First-principles data

a-HfO2 with an OH site density of 6.7 sites/nm², reaction C3H9OSi* + H* → C3H10OSi at a full inhibitor layer of (diethylamino)trimethylsilane (bound by SiMe3(NEt2) + H* → SiC3H9* + C4H11N; 2.5 per nm²), 1.19 nm² of surface per supercell by transition-state theory on r2SCAN+rVV10 (remark: this method missed its lab check on layers' densities and losses; one patch of a glass that a learned potential made) → forward Arrhenius activation energy at 250 °C 1.18 eV, common logarithm of the preexponential factor (in s⁻¹) of the forward rate constant at 250 °C 13.6, log10 of the forward rate constant in s⁻¹ at 250 °C 2.3, base-10 logarithm of the reverse rate coefficient in s⁻¹ at 250 °C 12.1, activation energy from the local Arrhenius slope for gaseous product desorption at 250 °C 0.80 eV, log10 of the pre-exponential factor for product desorption in s⁻¹ at 250 °C 18.0
m-zirconium oxide, complex of interstitial hydrogen and interstitial fluorine, charge -1, spin 1/2, about C1 symmetry, nucleus: Zr with 7 O at 2.05 to 2.28 Å, 5.74 Å from the atom with the most spin by DD-PBE0 on HSE06 geometries (remark: hardly checked against measurements for such a metal; this charge is never the stable one; much of the isotropic part may be the PAW potential's error; the isotropic part is numerically unsure by about 3 MHz; the orbital term is left out, and may be large; the isotropic part lacks core polarization) → a_iso(⁹¹Zr) -6.42 MHz
rutile TiO2 supercell (8 formula units) with 1 Sn substituting for Ti, (110) film, 0% epitaxial strain, C2/m structure by r2SCAN+rVV10 (remark: not checked against measurements) → O character of the VBM 0.98, Ti weight at the conduction band minimum (CBM) 0.93, O weight at the conduction band minimum (CBM) 0.06
hafnium zirconate [Pc], interstitial nitrogen, polar orthorhombic phase, Hf and Zr in alternate (001) planes, charge +2, spin 1/2, about C1 symmetry, nucleus: O with 2 Hf at 2.14 to 2.30 Å, 2 Zr at 2.20 to 2.21 Å and 1 N at 2.36 Å, 2.36 Å from the atom with the most spin by r2SCAN on HSE06 geometries (remark: in a test radical the isotropic part was over 25% off the all-electron value) → Fermi contact hyperfine coupling a_iso of ¹⁷O -15.1 MHz, anisotropic ¹⁷O hyperfine coupling constant b (A∥ = a + 2b) -6.72 MHz
amorphous InGaZnO4 quenched at 3 K/ps, Zn atom (bonded to 4 O; 3.35 Å from the defect) at interstitial H (charge -1; as a hydroxyl; nearest metals Ga at 2.4 Å, Zn at 2.5 Å, Zn at 2.6 Å, In at 2.7 Å and In at 2.8 Å) by r²SCAN (remark: such values missed their lab check; a learned potential made the glass; metals trap two of the electrons, and in HSE06 such forms are almost never as stable as charge +1; includes a lasting rearrangement of the glass) → ⁶⁷Zn NMR quadrupolar coupling parameter C_Q 26.5 MHz, EFG asymmetry parameter η 0.17
nickel monosilicide [Pnma], unsupported (100) film with a thickness of 1.79 nm, made, atomic layers: 28, termination: Si on Ni (both surfaces), as-cut outer layer spacing: 0.87 Å by PBEsol on rescaled r2SCAN geometries (remark: this method missed its lab check on elements' work functions) → work function 4.91 eV
O-precovered Ir(111) (3.9 O per nm²) with adsorbed CCHCHC, slab area 1.03 × 10⁻¹⁴ cm² per cell by optB88-vdW//rev-vdW-DF2 (remark: the same calculation in rev-vdW-DF2 missed its lab check on clean surfaces) → ΔE_f [CH4(g)/H2(g) reference] 4.44 eV, ΔΔE_ads vs. clean surface (positive = weaker binding) 0.45 eV
aqueous conversion of [FeF5(H2O)]²⁻ (octahedral, sextet) to [FeF5]²⁻ (trigonal bipyramidal, sextet), equation balanced using liquid H2O by ωB97M-V/SMD//B3LYP-D4 with no outer waters (remark: not checked against measurements) → Gibbs energy change under standard-state conditions at 25 °C -3.4 kJ/mol
α-Al2O3 [R-3c], Sb on Al's site, net spin 1 μB at charge -3 and 0 μB at charge -4, in a metastable form at charge -4 by DD-r2SCAN (remark: one charge is never the lowest (negative U); an unsure charge correction; such values missed their lab check) → emission bandwidth at 0 K for hole capture by a center of charge -4 0.69 eV
the aqueous equilibrium [Ru(C2H6O7P2)(H2O)4]⁺ ⇌ [Ru(C2H5O7P2)(H2O)4] + H⁺, ligand, in any protonation state: 1-hydroxyethane-1,1-diphosphonate by LC-ωPBE-D3(BJ)/SMD//B3LYP-D4 with no outer waters and a literature proton hydration energy (remark: the same calculation in ωB97M-V/SMD missed its lab check; the method's mean absolute error on like measurements is 4.1 log units) → −log K_a at 25 °C 1.5
exchange reaction Hf(OH)3(OHf(OH)3) + H2SO4 → S(O)2(OH)(OHf(OH)3) + Hf(OH)4 in aqueous medium, in pure water, 1 M undissociated molecules, continuum solvation only by ωB97M-V/C-PCM//B3LYP-D4 (remark: checked against only a few measurements) → G(products) − G(reactants) at 25 °C 9.6 kJ/mol
step MoO2Br2* + H* → MoO2Br* + HBr* on Mo3Si(110) with Si termination by harmonic transition-state theory on RPBE//rev-vdW-DF2 (remark: only an estimate, as no saddle converged) → log₁₀(k_1/s⁻¹), forward step, per site with θ = 1 for each adsorbed reactant, T = 200 °C 2.6, log₁₀(k_1/s⁻¹), forward step, per site with θ = 1 for each adsorbed reactant, T = 300 °C 4.9, log₁₀(k_1/s⁻¹), forward step, per site with θ = 1 for each adsorbed reactant, T = 400 °C 6.4, log10 of the backward rate constant in site⁻¹ s⁻¹ at 300 °C and unit coverages 8.6
gas-phase reaction GaH2(hmds) → GaH + SiMe3(NHSiMe3), hmds: bis(trimethylsilyl)amido by ωB97M-V//PBE0-D3(BJ) (remark: not checked against measurements) → ΔrH(298 K) 107.2 kJ/mol, Δ_rG (298 K, 1 bar) 63 kJ/mol, Δ_rG (500 K, 1 bar) 33 kJ/mol, Δ_rG (700 K, 1 bar) 3 kJ/mol
amorphous Si3N4 with 4.3 NH2 and 4.3 NH per nm², reaction N-H* + MoO2Cl2 → N-MoO2Cl* + HCl at a full inhibitor layer of butanoic acid (bound by nPrCOOH + NH2* → C4H7O2* + NH3; 4.3 per nm²), less one molecule per cell,, 1.16 nm² cell, gas at 10 Pa by transition-state theory on rev-vdW-DF2//r2SCAN+rVV10 (remark: not checked against measurements; its edge-sharing tetrahedra may be unusually reactive; one patch of a glass that a learned potential made; the slab has a lower form; with estimated vibrations) → log10 of the net rate per site in s⁻¹ at 250 °C, ignoring competing reactions -7.1, log10 of the net rate per site in s⁻¹ at 400 °C, ignoring competing reactions -5.7, log10 of the net rate per site in s⁻¹ at 550 °C, ignoring competing reactions -4.7
a 6-atom Sb cluster on bare β-Mo2N(001), lowest heaped or upright form by GGA-PBEsol → closest Sb···Sb contact within the cluster 2.77 Å, minimum distance to surface Mo atoms 2.82 Å, net Bader charge of the cluster -1.03 e, sum of the Hirshfeld spin moments of the cluster atoms 0.0 μ_B, adhesion energy from a single-point free-cluster reference at the supported geometry (positive if bound) 14.86 eV
adsorbate-free Ru(0001), band of the bend of CH bonded to two C and Ru (mixed with the bend of NH bonded to C and Ru; C-C stretch of CH bonded to two C and Ru; the 4th highest in wavenumber of 7 such; 3 modes per cell) at the reacting site after the step aniline → NHPh* + H* (aniline dissociates at a bond to H), computational cell 1.0 nm² in area by r2SCAN+rVV10 (remark: not checked against measurements; the product may have lower forms) → I_IR per cell (E ⊥ surface) 1.6 km/mol